According to r2SCAN+rVV10, AuIn2Se4 (space group I-4) has a barycentre of the filled part of the Se 4p band referenced to the Fermi energy of -2.62 eV.

At the r²SCAN level, NiRh2Te4 (space group Fd-3m, #227) shows an EFG tensor eigenvalue V_zz for Ni of 0.00 ×10²¹ V/m², an EFG tensor eigenvalue V_zz for Rh of -2.74 ×10²¹ V/m², an asymmetry parameter η of the Rh EFG tensor of 0.00, an EFG tensor eigenvalue V_zz for Te of -7.89 ×10²¹ V/m² and an asymmetry parameter η of the Te EFG tensor of 0.00.

According to r2SCAN+rVV10, C4H5N9Zn (space group P21/c) has a B/G of 2.31, a speed of sound (longitudinal) of 3.52 km/s, a transverse wave speed c_T of 1.84 km/s, an average sound velocity of 2.06 km/s, a T_D of 278 K and a glass limit of κ_lat of 0.82 W/m·K.

According to r2SCAN+rVV10, AuRbSe2 (space group P4/mbm, #127) has an average electron effective mass of 0.66 m_0.